RPBE//r2SCAN+rVV10 gives the etch step (*Si)2(*SiH)Si(OH) + HF(g) + H2O(g) → (*Si)(*SiH)SiF(OH) + *SiH + H2O(g) (HF breaking the Si-Si back bond, with H2O as the proton's relay) on (2×1)-reconstructed Si(100) with OH/H-capped dimers (one of each per dimer), every OH on the same side of the row (1.18 nm² cell) (remark: not checked against measurements) a coadsorption energy of the two molecules before reaction (negative = bound) of -0.67 eV, a net reaction energy including product desorption, relative to the separated reactants of -0.38 eV, a reaction energy before product desorption, relative to the separated reactants of -0.45 eV and an E<sub>des</sub> of the gaseous product of 0.07 eV.